First-principles data

Formula & Case & Theory & Remark & Ec(0.33 of Γ→Z) − E_CBM in the undoped host [eV] & Doping-induced change in the energy of the conduction valley at 0.33 of the way along Γ→Z relative to the CBM [eV] \\
\hline
Si3Ge:Pb (P-4m2, [Pb] = 3.8×10²⁰ cm⁻³, 1.04% of Si sites) & ordered alloy, periodic array of neutral dopants, site beside 2 Si and 2 Ge, at the undoped r2SCAN lattice, site symmetry mm2, no spin-orbit coupling & LAK on r²SCAN geometries & not checked against measurements; another form is close in energy, and other methods may prefer it & 0.156 & -0.003 \\